First-principles data

crystal & system & method & remark & result \\
\hline
O vacancy in amorphous In–Ga–Zn–O with a cation ratio In:Ga:Zn of 4:2:3 & 168-atom supercell, sample 5 & DD-PBE0 + transition-state theory with r2SCAN prefactors & a learned potential made the glass; not checked against measurements & Ea(D) of the defect (q = +2, 100–400 °C) 1.58 eV; log₁₀(D₀ / cm² s⁻¹) for charge state +2, 100–400 °C -0.8 \\
amorphous ZrSiO4 network & reaction Zr-O + H2O → Zr-OH + H-O of one molecule with one Zr-O bond, at a 1.99 Å scissile bond chosen as representative, where the attacked zirconium has 8 O ligands and the leaving oxygen binds 1 Si and 1 Zr at 160° to the bond & r2SCAN+rVV10 & a learned potential made the glass; other bonds change too & zero-point correction ΔE_ZPE for the intact molecule adjacent to the bond before reaction (vs. isolated molecule and pristine glass) 0.12 eV \\